Simulation summary

Crystal & System & Functional & Remark & As Bader charge (ground state) [e] & Atoms-in-molecules (AIM) charge on As with the core vacancy present and its charge counted [e] \\
\hline
bare GaAs(110) & surface As atom (bonded to 3 Ga, and to Si of the adsorbate; 0.4 Å below the adsorbate-free surface's top heavy atom) beside reacted SiH2Cl2 (split into ClH2Si (on As) and Cl (on Ga)), coverage 0.74 per nm² & r2SCAN on r2SCAN+rVV10 geometries & other products may be lower & -0.91 & -0.95 \\